RbK₂NpO₅ (Immm) by r²SCAN shifted to the HSE06 gap -> direct-transition absorption onset at α = 1 × 10⁴ cm⁻¹ 4.19 eV, calculated absorption edge offset above E_g 1.04 eV, direct-transition absorption onset at α = 10 × 10⁴ cm⁻¹ 4.23 eV, direct absorption coefficient at 589 nm 0.00 per μm, photovoltaic efficiency limit of a 0.5 μm film from direct optical transitions 0.4 %
C11H12O5 (P1) by r²SCAN+rVV10 shifted to the HSE06 gap -> direct-transition absorption onset at α = 1 × 10⁴ cm⁻¹ 4.60 eV, calculated absorption edge offset above E_g 0.01 eV, direct-transition absorption onset at α = 10 × 10⁴ cm⁻¹ 4.87 eV, direct absorption coefficient at 589 nm 0.00 per μm, photovoltaic efficiency limit of a 0.5 μm film from direct optical transitions 0.0 %